First-principles data

Within r²SCAN, ThNa2KF8 (I-4m2, no. 119) is found to have a calculated VBM-to-CBM gap of the insulating spin channel of 7.94 eV.

Within r²SCAN, BaNiNp2S4 (Cmcm) is found to have a calculated VBM-to-CBM gap of the insulating spin channel of 0.58 eV.

VEu2SbO7 (Ima2, no. 46) was studied in r²SCAN, where its calculated VBM-to-CBM gap of the insulating spin channel equals 3.85 eV.

PtFeO4 (I4_1md, no. 109) was studied in r²SCAN+U, where its calculated VBM-to-CBM gap of the insulating spin channel equals 1.79 eV.

Within r²SCAN+U, V3ZnTl2F12 (C2/m, no. 12) is found to have a calculated VBM-to-CBM gap of the insulating spin channel of 5.24 eV.

Ni7CaO12 (Im-3, no. 204) was studied in r²SCAN+U, where its calculated VBM-to-CBM gap of the insulating spin channel equals 1.92 eV.

Within r²SCAN, MnCu2TlS4 (I-42m, no. 121) is found to have a calculated VBM-to-CBM gap of the insulating spin channel of 0.71 eV.

Sr3SbO6 (R-3, no. 148) was studied in r²SCAN, where its calculated VBM-to-CBM gap of the insulating spin channel equals 4.22 eV.